Simulation summary

r2SCAN+rVV10 predicts that Y6SnSb2Te3 (C2/m) has a plasma frequency of 3.84 eV, an rms Fermi velocity ⟨v_F²⟩^(1/2) of 7.50 ×10⁵ m/s, an electrical resistivity times electron MFP of 25.5 ×10⁻¹⁶ Ω m², an ω_p,min of 3.67 eV, a ħω_p (max) of 3.95 eV and a resistivity–mean free path product along the best axis of 24.2 ×10⁻¹⁶ Ω m².
r2SCAN gives Al3Ga2Zn2 (P-1) a spectral width of the indefinite-permittivity range of 0.00 eV and an absorptive part ε_2 of the interband dielectric function averaged from 800 to 2500 nm of 63.
HSE06 gives LaSrO2Br (Cmcm) a calculated minimum direct band gap of 4.41 eV and a calculated band gap in the presence of spin-orbit coupling of 4.26 eV.
r2SCAN predicts that SnMn4Ti (F-43m) has a plasma frequency of 2.03 eV, an rms Fermi velocity ⟨v_F²⟩^(1/2) of 1.61 ×10⁵ m/s and an electrical resistivity times electron MFP of 20.6 ×10⁻¹⁶ Ω m².
r2SCAN predicts that Mn2CuGeS4 (I-42m) has an average Bader volume of Cu of 14.2 Å³, an average Bader volume of Mn of 13.9 Å³, an average Bader volume of Ge of 16.6 Å³ and an average Bader volume of S of 26.7 Å³.
r2SCAN predicts that Sc4CoNi2Au (R-3m) has a maximum spin moment within an atomic sphere of 1.41 Bohr magnetons.
r2SCAN predicts that Pd5BaP3 (Cmcm) has a CIELAB lightness L* of 77, a colour parameter a* of -1, a CIELAB b* (+ yellow, − blue) of 8 and a chroma (C*_ab) of 8.
r2SCAN+rVV10 predicts that AgErRaTe3 (Cmcm) has an average electron effective mass of 0.51 mₑ.